First-principles data

HSE06@PBE predicts that a sheet of ZrHf<sub>2</sub>S<sub>4</sub>Te<sub>2</sub> (space group #12) (layer count 1) has a calculated smallest direct gap of 2.039 eV.

HSE06 predicts that a (001)-oriented surface of tetragonal gamma-AlLiO<sub>2</sub> (t<sub>film</sub> = 4.7 Å) has a calculated smallest direct gap of 5.028 eV.

PBE0@PBE gives a (10-10)-oriented surface of wurtzite CdS (t<sub>film</sub> = 10.7 Å) a calculated smallest direct gap of 3.076 eV. Experimentally, bulk CdS (wurtzite, P63mc) has a band gap of 2.42 eV (at Γ).

HSE06@PBE gives a (010)-oriented surface of Ge<sub>2</sub>STe (space group #8) (t<sub>film</sub> = 9.9 Å) a calculated smallest direct gap of 1.062 eV.

HSE06@PBE predicts that the (001) surface of MgO (space group Fm-3m) (6.2 Å film) has a calculated smallest direct gap of 5.111 eV. In the lab, bulk MgO (Fm-3m) shows a band gap of 7.7 eV (approximate).

GGA-PBEsol predicts that a (11-20)-oriented surface of Al<sub>3</sub>In<sub>2</sub>Sb<sub>5</sub> (space group #160) (t<sub>film</sub> = 8.9 Å) has a calculated smallest direct gap of 1.117 eV.

r²SCANh gives a (11-20)-oriented surface of Pt<sub>2</sub>Ti<sub>2</sub>GeSi (space group #160) (t<sub>film</sub> = 10.4 Å) a calculated smallest direct gap of 0.592 eV.

HSE06@PBE predicts that the (111) surface of C (space group Fd-3m) (6.2 Å film, hydrogen-capped) has a calculated smallest direct gap of 3.671 eV. As measured, bulk C (diamond, Fd-3m) has a smallest direct gap of 7.0 eV (approximate, optical spectrum threshold).